According to r2SCAN+rVV10 with HSE06 band edges, the RuAl(110)/BeO(10$\bar{1}$0) (wurtzite type) interface has a Schottky barrier height for electrons of 5.18 eV.

At the r2SCAN+rVV10 level, cubic Pt(111)/hexagonal YGa$_2$(0001) shows a work per unit area to separate the interface into two free surfaces of 4.55 J m⁻², a closest atomic contact across the interface of 2.64 Å and a contact potential difference (CPD) of 2.09 eV.